At the PET-MAD-S 1.6+D3(BJ) (machine-learned potential) level, Mo₂S₅Se₃Sn₂ (space group No. 8) shows a GH of 20.22 GPa, a polycrystalline Young's modulus (Hill) of 51.14 GPa and a Hill-averaged Poisson ratio of 0.265.

According to HSE12, the GaLa₂Ni₂(100) surface (space group No. 15) (13.6 Å thick layer) has an E_vac − EF of 2.28 eV.